Simulation summary

Hg2Mg2STe3 (P3m1)
functional: hybrid DFT (HSE06)
mean electron effective mass: 0.08 electron masses

C28H24N2O4S4 (P-1)
functional: r2SCAN+D3(BJ)
mean electron effective mass: 2.21 electron masses

C10H10O4Te2 (P-1)
functional: rVV10
remark: doubtful
mean electron effective mass: 1.58 electron masses

Al2PSb (I-42d)
functional: DFT (PBEsol)
remark: doubtful
mean electron effective mass: 0.32 electron masses